Calculations on a Ga atom (bonded to 4 O; 3.58 Å from the defect) at an O vacancy (charge 0; the missing O was bonded to 1 Ga and 3 Zn; nearest metals Ga at 1.6 Å, Zn at 1.7 Å, Zn at 1.9 Å, Zn at 2.4 Å and Zn at 3.4 Å) in a-In–Ga–Zn–O with cation ratio In:Ga:Zn = 2:1:3 with r2SCAN meta-GGA (remark: not checked against measurements; a learned potential made the glass; with the core hole its sign may differ) yield a ΔE_B(Ga 1s, initial state) with respect to the pristine-film Ga average of -0.27 eV and a ΔE_B(Ga 1s, initial state) with respect to the same site in the defect-free cell of -0.07 eV.
With r2SCAN meta-GGA, we obtain for interstitial O in CoSi2 (Fm-3m) (another low site, O next to 2 Si, host Co displaced off the lattice sites, 1.08 Å from the nearest ideal Co site) a q_Bader(O) of -1.64 e and an O Bader volume of 12.0 Å3.
With r²SCAN on HSE06 geometries, we obtain for Te on O's site in monoclinic HfO2 (P21/c) (charge -1, spin 1/2, on the O site with 3 Hf at a mean 2.08 Å, about C1 symmetry) a net unpaired spin on all hafnium atoms combined of 0.68 electrons, a net unpaired spin on all oxygen atoms combined of 0.31 electrons and a net unpaired spin on all tellurium atoms combined of 0.01 electrons.
With r2SCAN meta-GGA, we obtain for an O atom (bonded to 2 Ga and 1 Zn at 1.87 to 1.96 Å) in amorphous oxide of Ga and Zn in the atomic ratio 1:1 (defect-free, quenched sample 7) (remark: such values missed their lab check; a learned potential made the glass) a C_Q (e²qQ/h) of ¹⁷O of 6.41 MHz and an EFG asymmetry parameter η of 0.28.
With HSE06 ΔSCF on r²SCAN+rVV10 geometries, we obtain for a surface N atom (bonded to 3 Al, and to Si of the adsorbate; 0.2 Å above the adsorbate-free surface's top heavy atom) beside reacted SiHCl3 (split into Cl2HSi (on Al and N) and Cl (on Al)) on bare AlN (10-10) substrate (coverage 1.08 per nm²) (remark: its lab check passed, but had no case like this; other products may be lower) a N 1s binding energy (referenced to the vacuum level of the adsorbate-free surface, calibrated to one measured line) of 402.53 eV and a XPS chemical shift of N 1s from the substrate component of 1.41 eV.
With DD-r²SCAN, we obtain for the W_In-Vac_Ga associate in IGZO (P2/m) (with its cations ordered, on the In site with 6 O neighbours at a mean 2.19 Å, net spin 1 μB at charge +1 and 0 μB at charge 0, in a metastable form at charge +1) (remark: the same atoms are lower as another defect; from an extrapolated curve; such barriers missed their lab check, and real ones can be far lower) a classical barrier to hole trapping by the defect in charge state 0, from configuration-coordinate curves of 0.13 eV.
Calculations on interstitial Ru in TiSi2 (Cmcm) with r2SCAN meta-GGA (remark: not checked against measurements) yield a solution energy of Ru relative to bulk Ru of 0.79 eV.
Calculations on an O atom (bonded to 4 Zn; 3.62 Å from the defect) at an O vacancy (charge 0; the missing O was bonded to 1 In, 1 Ga and 2 Zn; nearest metals Ga at 1.6 Å, In at 1.6 Å, Zn at 2.7 Å, Zn at 2.9 Å and Ga at 3.1 Å) in a-In–Ga–Zn–O with cation ratio In:Ga:Zn = 1:1:2 with LAK on r²SCAN geometries (remark: such values missed their lab check; a learned potential made the glass) yield a C_Q (e²qQ/h) of ¹⁷O of 3.02 MHz.
With r²SCAN-D4/SMD//B3LYP-D4, we obtain for aqueous silicon–hydrogen bond oxidation in the SiH(GeH3)2–H cluster model of SiGe with ClO⁻ as the oxidizing agent (3 further explicit waters, etchant at 1 mol/L, multistep oxidation) (remark: this method missed its lab check) a G(reactant complex) − G(separated reactants) at 25 °C of 32.2 kJ mol⁻¹, an activation free energy from the separated reactants to the first transition state (Si–O bond formation) at 25 °C of 45.3 kJ mol⁻¹, a ΔG_IM relative to the sum of the isolated reactants (adduct intermediate, T = 25 °C) of 32.7 kJ mol⁻¹, a Gibbs energy of the second transition state relative to the separated reactants, H–O forms, Si–H breaks and O–Cl breaks, 25 °C of 46.0 kJ mol⁻¹ and a ΔG_PC relative to isolated reactants (T = 25 °C) of -364.3 kJ mol⁻¹.
Calculations on V at an Zr site in a-ZrB2 (mean over sites) with PBEsol on r²SCAN geometries (remark: not checked against measurements; a learned potential made the glass; some hops differ from the host atom's; sites were chosen for an easy hop of the host's atom) yield a binding energy with an adjacent zirconium vacancy, positive when binding is favorable of -0.11 eV and a difference in vacancy-mediated diffusion activation energy from Zr self-diffusion, taken as barrier difference less vacancy binding energy of 0.48 eV.
Calculations on Ar_i in ZnMgO2 (Pmc2_1) (an ordered alloy, with the pure elements as reservoirs) with rev-vdW-DF2 with HSE06 band edges (remark: a lower state may be missing; not checked against measurements) yield an energy of defect formation with the Fermi level at the gap centre of 5.09 eV and a stable charge state q at midgap E_F of 0.00 e.
Calculations on initially clean MgO(100) after S-for-O substitution at 0.7 nm⁻² (1.41 nm² cell) with RPBE//r²SCAN+rVV10 yield a vacuum-level shift ΔE_vac from the unmodified surface, with the slab-interior potential as reference of 0.45 eV.
Calculations on an O atom (bonded to 1 Ga and 2 Zn at 1.80 to 1.95 Å) in amorphous In-Ga-Zn oxide (In:Ga:Zn = 1:3:6) (defect-free, quenched sample 6) with r2SCAN meta-GGA (remark: such values missed their lab check; a learned potential made the glass) yield a C_Q (e²qQ/h) of ¹⁷O of -2.94 MHz and an EFG asymmetry parameter η of 0.51.
With r²SCAN ΔSCF, we obtain for Li on Zn's site next to a vacancy of Se in zinc-blende ZnSe (F-43m) (charge +1, atom: Se with 3 Zn at 2.41 to 2.43 Å and 1 Li at 2.42 Å, 2.4 Å from the defect) (remark: such values missed their lab check, which had only other elements) a Se 3d core-level shift relative to the perfect crystal of -0.09 eV, an initial-state Se 3d binding-energy shift with respect to the pristine crystal of -0.21 eV and a final-state contribution to the Se 3d core-level shift relative to the perfect crystal of 0.12 eV.
With optB86b-vdW on r²SCAN geometries, we obtain for vacancy-mediated migration of Ca in divanadium nitride (P-31m) (on V's site, paired with a vacancy of V) (remark: the same calculation in r2SCAN missed its lab check) a diffusion activation energy at constant vacancy concentration of 2.11 eV.
Calculations on a surface Cu atom (bonded to H and O; 0.8 Å below the adsorbate-free surface's top heavy atom) beside reacted trisilylamine (split into H8NSi3 (on Cu and O) and H (on Cu)) on bare Cu2O (111) substrate (coverage 0.81 per nm²) with r²SCAN on r²SCAN+rVV10 geometries (remark: another termination may be more stable; the surface is metastable, as it has a lower form; other products may be lower) yield a ground-state QTAIM charge of Cu of 0.40 e and a Cu Bader charge (core-hole state, incl. hole charge) of 0.92 e.
With DD-PBE0 on HSE06 geometries, we obtain for Al on Y's site next to a vacancy of O in cubic Y2O3 (Ia-3) (charge +1, spin 1/2, on the Y site with 6 O at a mean 2.28 Å, about C1 symmetry, nucleus: O with 1 Al at 1.88 Å and 3 Y at 2.39 to 2.55 Å, 4.38 Å from the atom with the most spin) a ¹⁷O isotropic hyperfine coupling constant of -12.5 MHz, a uniaxial hyperfine constant b of the oxygen-17 nucleus (A∥ = a + 2b) of -1.78 MHz, an oxygen-17 quadrupole coupling constant (QCC) of -2.73 MHz and a N↑ − N↓ in the atom's Voronoi cell of 0.027 electrons.
Calculations on GaEt3 adsorbed on bare GaAs(110) (coverage 0.74 per nm², reacted: split into GaC4H10 (on As) and C2H5 (on Ga), 1 Ga-C bond opened) with RPBE-D3//r²SCAN+rVV10 (remark: the same calculation in r2SCAN+rVV10 missed its lab check; other products may be lower) yield an E_ads for reactive adsorption from the gas phase (negative if exothermic) of -1.42 eV.
With r²SCAN+rVV10 on rev-vdW-DF2 geometries, we obtain for an ordered monolayer of the thiol C6H5F9S (R-SH → RS* + H*, R = 1H,1H,2H,2H-perfluorohexyl, H* on a surface anion) on clean wurtzite ZnO(10-10) (remark: not checked against measurements; a small difference, which magnifies errors) a differential reaction energy per molecule from 1.99 to 2.39 molecules/nm² (negative = favorable) of -2.0 eV and a differential reaction energy per molecule from 2.39 to 2.98 molecules/nm² (negative = favorable) of -2.3 eV.
With HSE06 hybrid DFT, we obtain for Rh_Mo in 2H-molybdenum diselenide a zero-phonon line for hole capture in charge state -1 of 0.96 eV, a lattice relaxation energy for hole capture by the -1 charge state of 0.10 eV, a mean phonon energy ħω for hole capture at q = -1 of 21 meV, a S (Huang–Rhys, lower bound) for h⁺ capture at q = -1 of 4.5, a classical activation barrier to radiationless hole capture at a centre of charge -1 of 1.97 eV and a luminescence peak if a centre of charge -1 captures a hole radiatively of 0.87 eV.
With HSE06 ΔSCF on r²SCAN+rVV10 geometries, we obtain for a C atom (bonded to 3 H and O; one of 3 alike) of intact adsorbed Al(OMe)3 on hydroxylated α-Al2O3(0001), with 15.3 bridging OH per nm² (coverage 0.73 per nm²) (remark: its lab check passed, but had no case like this) a C 1s binding energy (referenced to the vacuum level of the adsorbate-free surface, calibrated to one measured line) of 291.02 eV.
Calculations on adsorbed CH3CHCH2 on the Al-terminated ZrAl3(110) slab in the D0₂₃ structure with rev-vdW-DF2 yield a smallest bond length between C of the adsorbate and Al of the surface of 2.00 Å, a largest C-H bond length inside the adsorbate of 1.11 Å and a C-C bond length of the adsorbed species of 1.53 Å.
Calculations on the reaction SiF4(g) → SiF3* + F* (dissociative adsorption; SiF3 goes to the Si rest atom and F to the Si adatom) at an adatom and the nearest rest atom (bare Si and bare Si) on Si(111)-(2×2) with adatoms, clean (1.54 nm² cell) with r²SCAN+rVV10 yield a length of the new Si-Si bond in the product of 2.32 Å and an equilibrium length of the product's newly created F-Si bond of 1.60 Å.
With LAK on r²SCAN geometries, we obtain for an O atom (neighbours Ga at 1.98 Å (which has 3 O), In at 2.17 Å (5 O), Zn at 2.17 Å (3 O), In at 2.21 Å (6 O); 2.8 Å from the defect) at an O vacancy with one H 3.4 Å away (charge 0; as H on metal; the missing O was bonded to 3 In and 1 Zn; the metals nearest to the vacant site are Ga at 1.7 Å, In at 1.8 Å, In at 2.3 Å, Zn at 2.9 Å and In at 3.6 Å) in a-In–Ga–Zn–O with cation ratio In:Ga:Zn = 2:1:1 (remark: a learned potential made the glass; this form is never the stable one in HSE06) a local s spin magnetization inside the PAW sphere of 0.009 electrons and a p-orbital spin population in the atom's PAW sphere of 0.062 electrons.